DFT results

When a (001)-oriented surface of manganese aluminum silicide MnAlSi (P4/nmm, No. 129) (d_slab = 11.4 Å) is calculated with optB86b-vdW+SOC, the work function is 4.78 eV.
We ran vdW-DF3-opt1 on the (10-10) surface of Zr3IrRh2Zn3 (P-62m) (18.8 Å film) and found that its work function is 4.09 eV.
We ran WC on BaPbSrBN3 (I4/mmm, No. 139) and found that its volume is 18.6 Å3/atom.
When Ga on the Ge site (Ga_Ge) in BaB2GeO6 (R-3, No. 148) (1/7 substitution) is calculated with PET-OMat-S (machine-learned potential), the energy of substitution is 0.35 eV.
When NbTi2C2N(100) surface (I4mm, No. 107) (d_slab = 9.2 Å) is calculated with optB88-vdW, the work function is 3.84 eV.
When a neutral In monovacancy (V_In) (next to 4 P) in ordered InP0.75As0.25 (P-4m2, No. 115) (32-atom simulation cell) is calculated with DFT-PBEsol (remark: doubtful), the computed widest gap in the density of states around E_F is 0.334 eV.
When the (110) surface of TaIr4Al5 (P4/mmm) (8.3 Å film) is calculated with DFT-PBEsol, the surface formation energy is 2.23 J m⁻².
We ran hybrid DFT (HSE06) on Pd on the Nb site (Pd_Nb) in cubic niobium-tin (1/24 substitution) and found that its density of states within about 0.4 eV of the Fermi energy is 0.727 states/eV per atom.
When BaMgPt2Al intermetallic (I-4m2, No. 119) is calculated with DFT-PBEsol, the volume is 21.2 Å3/atom.
We ran DFT-PBEsol on a (100)-oriented surface of Cu3In intermetallic (I4/mmm, No. 139) (d_slab = 7.6 Å) and found that its work function is 4.42 eV.
When a (101)-oriented surface of Y3ScAg2 intermetallic (P4/mmm, No. 123) (d_slab = 10.2 Å) is calculated with hybrid DFT (HSE06), the density of states within about 0.2 eV of the Fermi energy is 0.767 states/eV per atom.
We ran PET-MAD-S 1.6 (machine-learned potential) on NbMoPd4 intermetallic (Pmmm, No. 47) and found that its G_VRH is 80.62 GPa, its Hill Young's modulus E_H is 212.4 GPa, its VRH Poisson's ratio is 0.317, its longitudinal wave velocity of the polycrystalline aggregate is 5.192 km/s, its v_t (polycrystal) is 2.686 km/s and its θ_D^el is 361.2 K.